Compound	System	Theory	Remark	Result
interstitial H in the near-interface region of the SiO2/GaN(1-100) system	5.7 Å into the GaN from interface 1, bonded to 1 Ga + 1 N at charge +1, bonded to 3 Ga at charge -1	HSE06	one site in one model; the H stays a proton, with its electrons on the stack's own atoms; this method missed its lab check	Fermi contact coupling of 69Ga at the atom carrying the most spin, charge state 0 1993.0 MHz
an As vacancy near the interface of Al2O3 on cation-terminated In0.5Ga0.5As(001)	4.8 Å into the In0.5Ga0.5As from interface 2, the lower cation-terminated (001) face of In0.5Ga0.5As against Al2O3, at a site bonded to 2 Ga + 2 In	HSE06	one site in one model; this method missed its lab check	Fermi contact coupling of 69Ga at the atom carrying the most spin, charge state -2 886.6 MHz